Simulation summary

otherwise H-covered Si(110), band of the bend of SiH bonded to three Si (mixed with the bend of SiH bonded to Ge and two Si; one mode per cell) at the reacting site before the step SiH2Cl2(g) → SiHCl2* + H* (at two bonded surface atoms (bare Ge and bare Ge)), 1.3 nm² cell
functional: rev-vdW-DF2
harmonic vibrational wavenumber ν̃: 617 cm^-1